Simulation summary

rev-vdW-DF2 run on reaction Rh(acac)(cod)* + H* → Rh(cod)* + Hacac* on Rh(211), Hacac: acetylacetone (enol), acac: acetylacetonate, cod: 1,5-cyclooctadiene (remark: this method missed its lab check; a lower path, on which other bonds change too, may exist; the barrier may be far too high, as the path may not begin at the reactant's lowest pose; only an estimate, as no saddle converged) finished: barrier height from the separately adsorbed reactants = 0.83 eV